Ba2CaO15Sr2Ti5 in Pm, No. 6; r2SCAN meta-GGA; avg. Bader charge (Ba): 1.57 e; avg. Bader charge (Sr): 1.63 e; avg. Bader charge (Ca): 1.64 e; avg. Bader charge (Ti): 2.32 e; avg. Bader charge (O): -1.31 e
InTe2Y in R3m, No. 160; r2SCAN+rVV10; avg. Bader charge (Y): 1.84 e; avg. Bader charge (In): 0.56 e; avg. Bader charge (Te): -1.20 e
PuS4Tl2Y in P2/m, No. 10; r2SCAN+rVV10; avg. Bader charge (Tl): 0.60 e; avg. Bader charge (Y): 2.01 e; avg. Bader charge (Pu): 1.81 e; avg. Bader charge (S): -1.26 e
Ba3Rh2Sn3 in Cmcm; r2SCAN meta-GGA; avg. Bader charge (Ba): 1.18 e; avg. Bader charge (Rh): -1.09 e; avg. Bader charge (Sn): -0.45 e
Au2NiTe2 in Ibam, No. 72; r2SCAN meta-GGA; avg. Bader charge (Ni): 0.23 e; avg. Bader charge (Au): -0.27 e; avg. Bader charge (Te): 0.15 e
Mg7O24Si8 in C2/m, No. 12; r2SCAN meta-GGA; avg. Bader charge (Mg): 1.77 e; avg. Bader charge (Si): 3.34 e; avg. Bader charge (O): -1.63 e
Pr2GeO4(CN2) in P-1; r2SCAN meta-GGA; avg. Bader charge (Pr): 2.28 e; avg. Bader charge (Ge): 2.40 e; avg. Bader charge (C): 1.74 e; avg. Bader charge (O): -1.36 e; avg. Bader charge (N): -1.62 e
GeIn4Se4 in Pa-3, No. 205; r2SCAN+rVV10; avg. Bader charge (In): 0.92 e; avg. Bader charge (Ge): -0.40 e; avg. Bader charge (Se): -0.82 e
Ba3Au2Zn in P4/mmm; r2SCAN meta-GGA; avg. Bader charge (Ba): 1.17 e; avg. Bader charge (Au): -1.26 e; avg. Bader charge (Zn): -1.01 e
AlCoGaIr in F-43m, No. 216; r2SCAN meta-GGA; avg. Bader charge (Co): -0.36 e; avg. Bader charge (Ir): -2.40 e; avg. Bader charge (Ga): 0.62 e; avg. Bader charge (Al): 2.15 e
Br5Cl2Mn2Rb3 in I4/mmm, No. 139; r2SCAN+U+rVV10; avg. Bader charge (Rb): 0.87 e; avg. Bader charge (Mn): 1.38 e; avg. Bader charge (Br): -0.75 e; avg. Bader charge (Cl): -0.81 e
CdNa2Sn in P63/mmc, No. 194; r2SCAN meta-GGA; avg. Bader charge (Na): 0.79 e; avg. Bader charge (Cd): -0.27 e; avg. Bader charge (Sn): -1.30 e